First-principles data

Within GGA-PBEsol, the tetragonal Fe2Co5Ni2Si(110) surface in P4/mmm (slab thickness = 5.2 Å) is found to have a ⟨dNN⟩ of 2.361 Å, a slab thickness d between the centres of the outermost atoms of 4.167 Å and a shortest nearest-neighbor distance of 2.242 Å.

A sheet of SiSSe in P21/c (2 layers) was studied in HSE06+D3, where its ⟨dNN⟩ equals 2.175 Å, its thickness excluding van der Waals radii equals 9.960 Å and its avg. interlayer spacing equals 6.525 Å.

Within r²SCAN, the (110) surface of Sc5Ir4Pd in P4/mmm (6.7 Å film) is found to have a ⟨dNN⟩ of 2.729 Å, a slab thickness d between the centres of the outermost atoms of 4.688 Å and a shortest nearest-neighbor distance of 2.655 Å.

Within r²SCAN, the orthorhombic Ta3W2C5(010) surface in Immm (slab thickness = 6.6 Å) is found to have a ⟨dNN⟩ of 2.126 Å, a slab thickness d between the centres of the outermost atoms of 4.611 Å and a shortest nearest-neighbor distance of 1.995 Å.

The (100) surface of La4RuIr in Cmmm (9.4 Å film) was studied in r²SCAN, where its ⟨dNN⟩ equals 2.699 Å, its slab thickness d between the centres of the outermost atoms equals 8.447 Å and its shortest nearest-neighbor distance equals 2.484 Å.

Within r2SCAN+D3(BJ), a two-dimensional (2D) nanosheet of monoclinic Ti2Pt3S5Se5 in Cm (2 layers thick) is found to have a ⟨dNN⟩ of 2.416 Å, a thickness excluding van der Waals radii of 9.130 Å and an avg. interlayer spacing of 5.810 Å.

Within r²SCAN, the tetragonal SrAuAs(100) surface in I4_1md (slab thickness = 8.8 Å) is found to have a ⟨dNN⟩ of 2.718 Å, a slab thickness d between the centres of the outermost atoms of 7.073 Å and a shortest nearest-neighbor distance of 2.418 Å.

the rhombohedral Co3PtPd(11-20) surface in R3m (slab thickness = 5.3 Å) was studied in GGA-PBEsol, where its ⟨dNN⟩ equals 2.410 Å, its slab thickness d between the centres of the outermost atoms equals 4.055 Å and its shortest nearest-neighbor distance equals 2.297 Å.

the hexagonal ZrCoZn(10-10) surface in P-62m (slab thickness = 5.9 Å) was studied in r²SCAN, where its ⟨dNN⟩ equals 2.496 Å, its slab thickness d between the centres of the outermost atoms equals 4.402 Å and its shortest nearest-neighbor distance equals 2.414 Å.

the monoclinic FrVTe2(100) surface in C2/c (slab thickness = 11.3 Å) was studied in r²SCAN, where its ⟨dNN⟩ equals 2.935 Å, its slab thickness d between the centres of the outermost atoms equals 10.48 Å and its shortest nearest-neighbor distance equals 2.597 Å.

Within GGA-PBEsol, the tetragonal GaSn2Bi(110) surface in I-42d (slab thickness = 4.5 Å) is found to have a ⟨dNN⟩ of 2.919 Å, a slab thickness d between the centres of the outermost atoms of 3.124 Å and a shortest nearest-neighbor distance of 2.825 Å.

A thin (101)-oriented layer of Ca2ScPd3 (roughly 10 angstroms thick, using the ordered phase's crystallographic axes, outermost calcium atoms replaced by lanthanum) was studied in GGA-PBEsol, where its ⟨dNN⟩ equals 2.760 Å, its thickness excluding van der Waals radii equals 8.566 Å and its distance from a substituted site to the nearest host atom in the film equals 2.778 Å.

Within r²SCAN, the tetragonal TaMoO4(110) surface in I4_1md (slab thickness = 7.3 Å) is found to have a ⟨dNN⟩ of 1.932 Å, a slab thickness d between the centres of the outermost atoms of 7.504 Å and a shortest nearest-neighbor distance of 1.878 Å.

Within GGA-PBEsol, a (001) film of PaCl4 (about 8 Å thick, with Br for the outermost Cl) is found to have a ⟨dNN⟩ of 2.644 Å, a thickness excluding van der Waals radii of 6.777 Å and a distance from a substituted site to the nearest host atom in the film of 2.795 Å.

Within r2SCAN+D3(BJ), a sheet of HfSn4S9Se in Cm (2 layers) is found to have a ⟨dNN⟩ of 2.564 Å, a thickness excluding van der Waals radii of 9.111 Å and an avg. interlayer spacing of 6.008 Å.

the tetragonal Hf3Zr2CN4(110) surface in I4/mmm (slab thickness = 9.1 Å) was studied in GGA-PBEsol, where its ⟨dNN⟩ equals 2.175 Å, its slab thickness d between the centres of the outermost atoms equals 6.990 Å and its shortest nearest-neighbor distance equals 2.071 Å.